First-principles data

* ScPd5As (P4/mmm): SevenNet-l3i5 (machine-learned potential) C44 57.23 GPa, ν_VRH 0.348, isotropic aggregate V_P 4.690 km/s, aggregate shear-wave velocity V_S 2.264 km/s, elastic Debye temperature θ_D 297.4 K
* TaNbCo2Si2 (P-4m2), +1.5% biaxial strain in the (001) plane, other dimensions held: GGA-PBEsol (remark: doubtful) ε(0) 32.2
* PdAgZn (I4mm): PET-OMAD-S (machine-learned potential) formation enthalpy -0.29 eV/atom
* Sr4N2Se (Cmcm): GGA-PBEsol mean atomic volume 23.4 Å³/atom
* CsK3H4O4 (P1): GGA-PBEsol average nearest-neighbor distance around K (CN = 11) 2.880 angstrom
* Rb2LuGaBr3Cl3 (P1): PET-OMAD-S (machine-learned potential) largest normal-mode wavenumber at the simulation cell's Brillouin-zone center 235.5 cm^-1
* Ba2SrInO (P4/mmm): GGA-PBEsol min. optical phonon freq. at Γ (imag. as negative) 51.47 cm^-1
* SrW2Si2C (P4/mmm): LAK electronic density of states near the Fermi level (within about 0.2 eV) 0.386 states/eV per atom
* cobalt disilicide (I4/mcm), pressure: 3 GPa: PET-OMAD-S (machine-learned potential) min. optical phonon freq. at Γ (imag. as negative) 178.8 cm^-1
* ZnGa4P4S (R3m), +0.5% (11-20) biaxial strain: r²SCAN calculated E_gap 1.79 eV
* Cd3Hg2S4Te (Imm2), -3% (100) biaxial strain: Stillinger-Weber (force field) (remark: without LO-TO splitting) highest-frequency Γ mode without LO–TO splitting 386 cm^-1
* SrCaAsBr (R3m): DSH calculated E_gap 2.50 eV
* Pd8Te (I4/mmm), uniaxial [001] strain of +2%: GFN1-xTB (tight binding) min. optical phonon freq. at Γ (imag. as negative) 82.95 cm^-1
* W4GaC2As (P-6m2): r²SCAN calculated E_gap 0.00 eV
* Fr2TlScCl6 (Fm-3m): HSE calculated minimum direct band gap 4.876 eV, hole eff. mass (directional harmonic avg.) 0.734 m_0, G_VRH 6.77 GPa, Young's modulus E in the Hill approximation 18.06 GPa, C11 38.51 GPa, C12 7.82 GPa
* LiPtIn2 (Fm-3m): PET-OMAD-S (machine-learned potential) mean atomic volume 17.3 Å³/atom